Formula & Space group & Functional & Result \\
\hline
In7Sn2Bi3 & #10 & r2SCAN+rVV10 & N(E_F) with SOC 0.45 per eV per atom \\
Hf2RhCu & #123 & DFT-r2SCAN & N(E_F) with SOC 0.72 per eV per atom; cohesive energy per atom with spin-orbit coupling (SOC) 5.81 eV per atom \\
RhPd3Pt4 & #139 & DFT-r2SCAN & N(E_F) with SOC 1.56 per eV per atom \\
Ho7Co6Sn23 & #164 & DFT-r2SCAN & N(E_F) with SOC 0.27 per eV per atom \\
Mg6PtAu12 & #148 & DFT-r2SCAN & N(E_F) with SOC 0.29 per eV per atom \\
Th4P3S & #166 & DFT-r2SCAN & N(E_F) with SOC 0.60 per eV per atom \\
La2BiTe & #166 & r2SCAN+rVV10 & N(E_F) with SOC 0.47 per eV per atom \\
Hf2Zr8Ti & #12 & DFT-r2SCAN & N(E_F) with SOC 1.04 per eV per atom; cohesive energy per atom with spin-orbit coupling (SOC) 5.50 eV per atom \\
TaNb2Sn & #131 & DFT-r2SCAN & N(E_F) with SOC 1.06 per eV per atom \\
TaAl7 & #225 & DFT-r2SCAN & N(E_F) with SOC 0.53 per eV per atom; cohesive energy per atom with spin-orbit coupling (SOC) 4.14 eV per atom \\
Tl2MnInO6 & #1 & DFT-r2SCAN & N(E_F) with SOC 0.06 per eV per atom \\
CaAu2Al & #194 & DFT-r2SCAN & N(E_F) with SOC 0.36 per eV per atom \\